Computed values

formula; system; functional; remark; stable charge across the gap of Si [e]
O vacancy with added 2 H near the interface of SiO2 on Si(001) (model 2); 0.2 Å into the a-SiO2 from interface 1; HSE06; "one site in one model; shallow levels aren't counted"; 0.00